DFT results

C₁₈H₂₀CuN₆O₁₀ in #2
functional: r²SCAN+rVV10
electric field gradient Vzz at Cu: -8.37 ×10²¹ V/m²
ηQ(Cu): 0.39
magnitude of the Cu quadrupole coupling constant: 44.5 MHz
highest Cu NQR frequency: 22.8 MHz

Ru₃Sc₂Y in #123
functional: DFT-r2SCAN
electric field gradient Vzz at Y: -3.79 ×10²¹ V/m²
ηQ(Y): 0.00
electric field gradient Vzz at Sc: 0.56 ×10²¹ V/m²
ηQ(Sc): 0.00
magnitude of the Sc quadrupole coupling constant: 2.96 MHz
highest Sc NQR frequency: 0.634 MHz

IrZrHf in #62
functional: DFT-r2SCAN
electric field gradient Vzz at Hf: 10.5 ×10²¹ V/m²
ηQ(Hf): 0.77
magnitude of the Hf quadrupole coupling constant: 859 MHz
highest Hf NQR frequency: 172 MHz
electric field gradient Vzz at Zr: -3.87 ×10²¹ V/m²
ηQ(Zr): 0.29

Pa₃BiRb₄O₁₂ in #229
functional: DFT-r2SCAN
electric field gradient Vzz at Rb: -1.36 ×10²¹ V/m²
ηQ(Rb): 0.00
magnitude of the Rb quadrupole coupling constant: 4.39 MHz
highest Rb NQR frequency: 2.19 MHz
electric field gradient Vzz at Bi: 0.00 ×10²¹ V/m²
electric field gradient Vzz at Pa: 20.9 ×10²¹ V/m²

Sn₇Ni₂La₃ in #65
functional: DFT-r2SCAN
electric field gradient Vzz at Ni: -2.20 ×10²¹ V/m²
ηQ(Ni): 0.25
magnitude of the Ni quadrupole coupling constant: 8.64 MHz
highest Ni NQR frequency: 4.36 MHz

CuCoLaGe₂ in #119
functional: DFT-r2SCAN
electric field gradient Vzz at Ge: 8.75 ×10²¹ V/m²
ηQ(Ge): 0.21
magnitude of the Ge quadrupole coupling constant: 41.5 MHz
highest Ge NQR frequency: 6.89 MHz

BCl₃ in #176
functional: r²SCAN+rVV10
electric field gradient Vzz at B: 2.40 ×10²¹ V/m²
ηQ(B): 0.00
magnitude of the B quadrupole coupling constant: 2.35 MHz
highest B NQR frequency: 1.18 MHz
electric field gradient Vzz at Cl: 20.7 ×10²¹ V/m²
ηQ(Cl): 0.57

TbAg2Si2 in I4/mmm
functional: DFT-r2SCAN
electric field gradient Vzz at Ag: -3.66 ×10²¹ V/m²
ηQ(Ag): 0.00
electric field gradient Vzz at Si: 0.56 ×10²¹ V/m²
ηQ(Si): 0.00

Pd₂BiNaF₈ in #97
functional: DFT-r2SCAN
electric field gradient Vzz at Na: 0.51 ×10²¹ V/m²
ηQ(Na): 0.00
magnitude of the Na quadrupole coupling constant: 1.29 MHz
highest Na NQR frequency: 0.643 MHz
electric field gradient Vzz at Bi: 7.29 ×10²¹ V/m²
ηQ(Bi): 0.00

Fe₂Y₂Si₂B in #12
functional: DFT-r2SCAN
electric field gradient Vzz at B: -1.67 ×10²¹ V/m²
ηQ(B): 0.41
magnitude of the B quadrupole coupling constant: 1.64 MHz
highest B NQR frequency: 0.841 MHz

Ga₅RhSc₃ in #38
functional: DFT-r2SCAN
electric field gradient Vzz at Rh: 1.69 ×10²¹ V/m²
ηQ(Rh): 0.13

SnInF₃ in #11
functional: r²SCAN+rVV10
electric field gradient Vzz at In: 5.97 ×10²¹ V/m²
ηQ(In): 0.20
magnitude of the In quadrupole coupling constant: 112 MHz
highest In NQR frequency: 18.5 MHz
electric field gradient Vzz at Sn: -24.7 ×10²¹ V/m²
ηQ(Sn): 0.03

Pu₂CaI₆ in #12
functional: r²SCAN+rVV10
electric field gradient Vzz at Ca: 0.15 ×10²¹ V/m²
ηQ(Ca): 0.71
magnitude of the Ca quadrupole coupling constant: 0.145 MHz
highest Ca NQR frequency: 0.029 MHz

CrP₄ in #12
functional: DFT-r2SCAN
electric field gradient Vzz at Cr: 1.58 ×10²¹ V/m²
ηQ(Cr): 0.66
magnitude of the Cr quadrupole coupling constant: 5.72 MHz
highest Cr NQR frequency: 3.06 MHz

YIr2Ga2 in P4/nmm
functional: DFT-r2SCAN
electric field gradient Vzz at Y: 0.93 ×10²¹ V/m²
ηQ(Y): 0.00

GaScLi₂Br₆ in #146
functional: r²SCAN+rVV10
electric field gradient Vzz at Sc: 0.108 ×10²¹ V/m²
ηQ(Sc): 0.00
magnitude of the Sc quadrupole coupling constant: 0.575 MHz
highest Sc NQR frequency: 0.123 MHz
electric field gradient Vzz at Ga: 0.80 ×10²¹ V/m²
ηQ(Ga): 0.00